First-principles data

Crystal	Symmetry	System	Theory	Remark	Result
Mn2MgO4	#70	Mn-site Ti (Ti_Mn), 1 in 8	HSE	-	computed occupied-unoccupied gap 1.871 eV; net μ_spin per cell 3 μ_B; highest spin magnetic moment among all atomic sites 4.319 μ_B
IrRuO4	P21/c	-	AM05	-	near-Fermi-level density of states (DOS, window half-width ≈ 0.4 eV) 0.574 states/eV per atom
CoNi2	-	(0001) film, about 12 Å thick ({111} on the underlying cubic axes), with Cu for the outermost Ni	GGA-PBEsol	-	computed bandgap 0.00 eV
Ba2AlGa3Se8	Pm	-	LDA	-	me* 0.41 m_e
Cs5HF4	I4/m	(110) surface, 20.1 Å film	optPBE-vdW	-	IP 3.23 eV
HgCu2SiSSe3	#8	(010) surface plane, 12.0 Å film	HSE	-	computed direct gap Eg,dir 1.561 eV
SnZnAg2S4	#121	Sn-site Ta (Ta_Sn), 1 in 4	SCAN	doubtful: the moment doesn't fit the electron count, so bands are partly filled on this k-mesh	net μ_spin per cell 0.777 μ_B; highest spin magnetic moment among all atomic sites 0.488 μ_B
orthorhombic Mn2Ca3O7	#36	Mn-site Re (Re_Mn), 1 in 8	GGA-PBEsol	not the ground state; doubtful	energy of substitution 0.58 eV